| Crystal | Symmetry | Case | Theory | Result |
|---|---|---|---|---|
| intermetallic Mo3Al | Immm, No. 71 | - | PBEsol | lowest zone-centre optic mode frequency (negative when imaginary) 160.2 cm-1; electron-phonon interaction constant lambda 0.559; mean free path of electrons at 300 K 4.162 nm |
| Zn3Al | C2/m | +1% biaxial strain in the (010) plane | PBEsol | lowest zone-centre optic mode frequency (negative when imaginary) 80.15 cm-1 |
| yttrium copper tin sulfide Y3CuSnS7 | P6_3, No. 173 | +2% biaxial strain in the (0001) plane | HSE12s | computed direct band gap 2.851 eV |
| ordered BiBr2I0.5Cl0.5 | Cm, No. 8 | - | rVV10 | B0 14 GPa |